According to r2SCAN meta-GGA, MoPt2Zn [P4/mmm] has an energy width ΔE of the hyperbolic window of 0.00 eV and a mean imaginary part of the interband dielectric function from 800 to 2500 nm of 58.